## IrCuAl2 (P4/mmm), at 2 GPa
PET-MAD-S 1.6 (machine-learned potential) results
volume: 13 Å³/atom

## ordered Hg$_{0.5}$Zn$_{0.5}$Se$_{0.5}$Te$_{0.5}$ (R3m)
SevenNet-l3i5 (machine-learned potential) results
elastic stiffness c44: 12.72 GPa
Hill-averaged Poisson ratio: 0.344
polycrystalline longitudinal sound velocity: 2.940 km/s
shear sound speed (polycrystalline): 1.434 km/s
Debye temperature from elastic constants: 153.9 K

## BaCaNI (Pmm2)
GGA-PBE results
formation energy from the elements: -1.2 eV atom⁻¹

## GaAlNSb (R3m), at p = 8 GPa
r²SCAN+D4 results
remark: doubtful: the k-mesh, or the interpolation on it, may be too coarse
average DOS within approximately ±0.2 eV of the Fermi level: 0.237 states/eV per atom
average electron speed at the Fermi level: 9.025 10⁵ m/s

## ScInN2 (R3m)
PET-OMat-S+D3(BJ) (machine-learned potential) results
volume: 15 Å³/atom

## LiYF2I2 (R3m)
r²SCAN+rVV10+SOC results
theoretical minimum direct band gap: 1.547 eV

## MgCd$_{2}$Zn$_{3}$O$_{6}$ (P3m1), under biaxial strain of -1% in the (0001) plane
MACE-MPA-0 (machine-learned potential) results
strain energy per atom: 1.326 meV atom⁻¹
direction-averaged in-plane stress σ$_{ip}$ (positive for tension): -1.557 GPa

## ordered Sn$_{0.5}$Ge$_{0.25}$Si$_{0.25}$O$_{2}$ (Pmmm), uniaxial strain ∥ [100]: +0.8%
GGA-PBE results
volume: 11 Å³/atom

## ordered Hg$_{0.8}$Cd$_{0.2}$Se$_{0.2}$Te$_{0.8}$ (R3m)
GGA-PBEsol results
volume: 33 Å³/atom

## W$_{4}$GaS$_{8}$ (F-43m), under biaxial strain of -0.75% in the (001) plane
PET-OMAD-S (machine-learned potential) results
strain energy per atom: 1.097 meV atom⁻¹
direction-averaged in-plane stress σ$_{ip}$ (positive for tension): -1.372 GPa

## In4GaSb5 (Imm2), -2.4% uniaxial strain along [001]
r²SCAN results
strain energy per atom: 2.642 meV atom⁻¹
σ$_{uniaxial}$ (tensile > 0): -1.005 GPa

## WMoSi4 (C2/m), -1.5% biaxial strain in the (001) plane
GGA-PBEsol results
longest Mo–X distance (X = first-shell neighbor): 2.597 angstrom
(001) out-of-plane strain: 0.747 %

## Ge (P43212)
GGA-PBE results
Voigt–Reuss–Hill shear modulus: 41.90 GPa
Hill-averaged Young's modulus: 98.95 GPa
relative energy (diamond lattice taken as zero): 141.1 meV atom⁻¹
Hill-averaged Poisson ratio: 0.181
theoretical Vickers hardness (H$_{v}$, empirical model): 6.327 GPa
measured: Ge (Fd-3m): shear modulus 56.4 GPa (treated as isotropic solid), Young's modulus 132 GPa, Poisson's ratio 0.27 (298 K); Ge (diamond, Fd-3m): Knoop hardness 800 kgf/mm², or 7.85 GPa (298 K)

## ordered Hf$_{0.25}$Zr$_{0.25}$Ti$_{0.5}$O$_{2}$ (Pm), uniaxial strain ∥ [001]: -1%
MACE-MPA-0+D3(BJ) (machine-learned potential) results
strain energy per atom: 0.239 meV atom⁻¹
σ$_{uniaxial}$ (tensile > 0): -0.393 GPa

## Zn$_{2}$GaSc$_{3}$O$_{8}$ (Cm)
LDA results
formation energy from the elements: -2.9 eV atom⁻¹

## ReMoS2Te2 (P3m1)
LDA results
average DOS within approximately ±0.2 eV of the Fermi level: 0.474 states/eV per atom

## ordered BaZr$_{0.5}$Hf$_{0.5}$O$_{3}$ (Fm-3m), lattice fixed to that of Ba$_{2}$ZrTiO$_{6}$
MACE-MPA-0 (machine-learned potential) results
bulk elastic modulus: 202 GPa

## β-TaRu
r²SCAN+rVV10 results
average DOS within approximately ±0.2 eV of the Fermi level: 1.446 states/eV per atom
average electron speed at the Fermi level: 3.365 10⁵ m/s

## FeCrSi$_{2}$ (P2$_{1}$), uniaxial strain ∥ [100]: +3%
RPBE results
magnetic moment per atom: 0.2 μB per atom

## HfVNb$_{2}$N$_{4}$ (P2/m)
r²SCAN results
average DOS within approximately ±0.2 eV of the Fermi level: 0.520 states/eV per atom

## LuTaO$_{4}$ (lutetium tantalate) (P-4m2)
r²SCAN results
remark: doubtful
m$_{e}$*: 0.72 mₑ

## ordered PbTe$_{0.75}$Se$_{0.25}$ (R3m)
GGA-PBEsol results
formation energy from the elements: -0.4 eV atom⁻¹

## Pb2SnTiO6 (P4/mmm), at 6 GPa
GGA-PBEsol results
volume: 12 Å³/atom

## LaTiGa$_{4}$ (P6/mmm), lattice fixed to that of SrTiGa$_{4}$
r²SCAN results
average DOS within approximately ±0.2 eV of the Fermi level: 0.510 states/eV per atom